First-principles data

clean Ir(111) surface, N atom (in C6H18N3Ti; bonded to 2 C and Ti, and to Ir of the surface; one of 2 alike) of the adsorbed product of the step Ti(NMe2)4 → Ti(NMe2)3* + NMe2*, coverage 0.98 × 10¹⁴ cm⁻²; r²SCAN+rVV10 (remark: the product may have lower forms); shortest N-C bond distance 1.46 Å; longest N–C bond length 1.47 Å; d(N–Ti) 2.04 Å; adsorbate–surface N–Ir bond length 2.17 Å; height above the topmost non-hydrogen atom of the adsorbate-free surface 2.3 Å
Mo(110)-(2×1)-O (θ = 1/2, 3-fold hollow sites), N atom (in C9H24HfN3; bonded to 2 C and Hf, and to Mo of the surface) of reacted Hf(NEtMe)4 (split into C9H24HfN3 (on Mo and O) and C3H8N (on Mo)), coverage 0.55 × 10¹⁴ cm⁻²; r²SCAN+rVV10 (remark: other products may be lower); shortest N-C bond distance 1.47 Å; longest N–C bond length 1.49 Å; d(N–Hf) 2.18 Å; adsorbate–surface N–Mo bond length 2.44 Å; height above the topmost non-hydrogen atom of the adsorbate-free surface 1.5 Å